Simulation summary

| Formula | Case | Theory | Remark | Barrier height measured from the adsorbed state [eV] | ΔE‡ relative to the separated reactants [eV] |
|---|---|---|---|---|---|
| bare Mo(110) | reaction triazole → C2H2N3* + H* (by C-H scission; triazole = 1,2,4-triazole), 1.12 nm² cell | optB88-vdW//r2SCAN+rVV10 | r2SCAN+rVV10 missed its lab check on barriers | 0.84 | -1.20 |